Within r2SCAN+rVV10, a surface Mo atom (bonded to H, O and 10 Mo; 1.1 Å below the adsorbate-free surface's top heavy atom) beside the adsorbed product of the step N2H4 → NHNH2* + H* (N2H4 dissociates at a bond to H) on (110) surface of molybdenum with a 2×1 superstructure of oxygen in threefold hollows at half-monolayer coverage (coverage 0.89 per nm²) (remark: the product may have lower forms) is found to have a d_Mo-H of 1.83 Å, a d_Mo-O of 2.05 Å, a length of the shortest molybdenum–molybdenum bond of 2.66 Å and an upper end of the Mo–Mo bond-length range of 3.19 Å.